Si substituting for Ni at the Σ5 (210)[001] symmetric tilt grain boundary in CsCl-type NiAl, 1.36 solute atoms per nm² / r2SCAN / shortest Si-Ni distance 2.27 Å / shortest Si-Al distance 2.51 Å / Bader charge of the Si solute -0.96 e / expansion normal to the boundary, relative to the clean one 0.04 Å